| Formula | Symmetry | Theory | Transverse speed of sound in a polycrystal [km/s] | Elastic Debye temperature [K] |
|---|---|---|---|---|
| cubic Pd3Cu | Pm-3m | PET-OMAD-S (machine-learned potential) | 2.049 | 286.9 |